First-principles data

an m-HfO2 (-111) slab in vacuum (P21/c, 2 cation layers) (bare) was studied in r2SCAN+rVV10 (remark: not checked against measurements), where its E_surf (mean of both faces) equals 1.46 J/m², its energy above the bulk monoclinic (P21/c) polymorph equals 990.7 meV per cation and its absolute difference in E_vac between the top and bottom surfaces equals 0.00 eV.
a free-standing (-101) film of 8 cation layers cut from monoclinic (P21/c) ZrO2 (with 3 HF taken up on each face per 35 Å² cell) was studied in one-shot HSE06 on r2SCAN+rVV10 orbitals and geometries (remark: not checked against measurements), where its E_surf (mean of both faces, relative to the crystal and free HF at 0 K) equals -0.95 J/m², its energy above the monoclinic bulk (space group P21/c), with HF referenced to the free molecule at 0 K equals -262.0 meV per cation and its binding energy per adsorbed HF relative to the pristine film (negative for favorable binding) equals -1.705 eV.
Within PBEsol on r2SCAN+rVV10 geometries, an m-Hf0.5Zr0.5O2 (010) slab in vacuum (P21/c, 6 cation layers) (Hf and Zr in alternate planes, with 1 H2O taken up on each face per 27 Å² cell) (remark: the same calculation in r2SCAN+rVV10 missed its lab check) is found to have an E_surf (mean of both faces, relative to the crystal and free H2O at 0 K) of 0.60 J/m² and a binding energy per adsorbed H2O relative to the pristine film (negative for favorable binding) of -1.325 eV.